Ti2Ga in P63/mmc, no. 194 by LDA -> spin moment of titanium 0.00 μ_B
gamma-titanium monoaluminide by PBEsol -> spin moment of titanium 0.00 μ_B
alpha-TiPd by vdW-DF-cx -> spin moment of titanium 0.00 μ_B
Ti5Ge3 in P63/mcm, no. 193 by r2SCAN+D4 -> spin moment of titanium 0.00 μ_B
rhombohedral titanous fluoride in R-3c, no. 167 by RPBE -> spin moment of titanium 0.74 μ_B
corundum-type Ti2O3 in R-3c by HSEsol -> spin moment of titanium 0.52 μ_B
C14 Laves phase TiCr2 by optB86b-vdW -> spin moment of titanium 0.00 μ_B, spin moment of chromium 0.00 μ_B
orthorhombic YTiO3 by rVV10 -> spin moment of titanium 0.64 μ_B; vs observed: ordered moment 0.77 μB (powder, for Ti, low temperature, neutron diffraction)
B2 TiFe by LDA -> spin moment of titanium 0.00 μ_B, spin moment of iron 0.00 μ_B
eta-carbide-type Ti4Ni2O by vdW-DF3-opt2 -> spin moment of titanium 0.05 μ_B, spin moment of nickel 0.04 μ_B
hexagonal pentatitanium trisilicide by PBE -> spin moment of titanium 0.00 μ_B
Pd2TiIn in Fm-3m, no. 225 by r2SCANh -> spin moment of titanium 0.51 μ_B